First-principles data

* am-InGaZnO$_4$, In atom (bonded to 5 O at 2.11 to 2.21 Å), defect-free quenched configuration #2: r²SCAN (remark: such values missed their lab check, which had only other elements; a learned potential made the glass) ¹¹⁵In quadrupolar coupling constant C_Q 265 MHz, electric-field-gradient (EFG) asymmetry η 0.25